Calculated properties

With PBEsol, we obtain for Ag2VPO6 [C2/m] (at 2 GPa) (remark: without LO-TO splitting) a highest optical phonon frequency at Γ of 1038 1/cm. With PET-OMat-S (machine-learned potential), we obtain for HfSnSi2O8 [I-4m2] (remark: without LO-TO splitting) a highest optical phonon frequency at Γ of 973 1/cm. Calculations on KCN [Pmmn] with r2SCAN (remark: without LO-TO splitting) yield a highest optical phonon frequency at Γ of 2165 1/cm. With HSE06+D3(BJ), we obtain for trigonal H₂Hg₂O₃ [P3̄m1] (remark: without LO-TO splitting) a highest optical phonon frequency at Γ of 3842 1/cm. Calculations on trigonal RhBaAsO₆ [P312] (in the unit cell of BaRhSbO₆) with optPBE-vdW (remark: without LO-TO splitting) yield a highest optical phonon frequency at Γ of 625 1/cm. Calculations on monoclinic NbBiBa₂O₆ [C2/m] (-0.8% axial strain in the [001] direction) with PBEsol (remark: without LO-TO splitting) yield a highest optical phonon frequency at Γ of 741 1/cm. Calculations on Na2CuAs [Cmcm] (-2% uniaxial strain along [001]) with r2SCAN (remark: without LO-TO splitting) yield a highest optical phonon frequency at Γ of 299 1/cm. With PBEsol, we obtain for tetragonal B₃N₂As [I4̄m2] (+0.75% axial strain in the [110] direction) (remark: without LO-TO splitting) a highest optical phonon frequency at Γ of 987 1/cm. Calculations on orthorhombic cobalt monoboride [Pnma] (biaxially strained by +1.5% in the (010) plane) with MACE-MPA-0 (machine-learned potential) (remark: without LO-TO splitting) yield a highest optical phonon frequency at Γ of 687 1/cm. Calculations on La4Al4SeS [C2/m] with r2SCAN (remark: without LO-TO splitting) yield a highest optical phonon frequency at Γ of 408 1/cm. Calculations on tetragonal NiRhCaSi₂ [I4̄m2] with PBEsol (remark: without LO-TO splitting) yield a highest optical phonon frequency at Γ of 394 1/cm. With optB88-vdW, we obtain for tetragonal magnesium boron nitride [P4/mmm] (remark: without LO-TO splitting) a highest optical phonon frequency at Γ of 1721 1/cm. Calculations on monoclinic PdCsBr₃ [C2/m] (biaxially strained by +4.5% in the (100) plane) with PBEsol (remark: without LO-TO splitting) yield a highest optical phonon frequency at Γ of 265 1/cm. Calculations on cubic Ru₂HfGe [Fm3̄m] with r2SCAN (remark: without LO-TO splitting) yield a highest optical phonon frequency at Γ of 235 1/cm. With PBEsol, we obtain for Cu2ZnHfS4 [I-42m] (remark: without LO-TO splitting) a highest optical phonon frequency at Γ of 368 1/cm. With HSE06, we obtain for tetragonal InCsSe₂ [I4̄m2] (remark: without LO-TO splitting) a highest optical phonon frequency at Γ of 219 1/cm.